amorphous gallium zinc oxide with an atomic Ga:Zn ratio of 2:1, Zn atom (neighbours O at 1.89, 1.93 and 1.96 Å; nearest metal Zn at 2.90 Å; 2.07 Å from the defect) at an O vacancy (charge +1; the missing O was bonded to 2 Ga and 1 Zn; nearest metals Ga at 1.7 Å, Ga at 1.7 Å, Zn at 2.1 Å, Zn at 3.6 Å and Zn at 3.8 Å) by LAK on r2SCAN geometries (remark: not checked against measurements; a learned potential made the glass; the isotropic part lacks core polarization; this form is never the stable one in HSE06) => a_iso(⁶⁷Zn) -11.1 MHz, ⁶⁷Zn hyperfine tensor eigenvalue closest to zero -4.6 MHz, principal value of A(⁶⁷Zn) with the second-largest magnitude -13.4 MHz, ⁶⁷Zn hyperfine principal value (largest in magnitude) -15.4 MHz